First-principles data

Formula & Space group & Case & Method & C–O–B bond angle [deg] \\
\hline
4H-SiC & P6$_{3}$mc & B–O complex (B$_\text{Si}$–O$_\text{i}$), 4H polytype, charge -1, Cs symmetry, atom: the defect's O, with 1 C and 1 B as neighbours & r²SCAN & 136 \\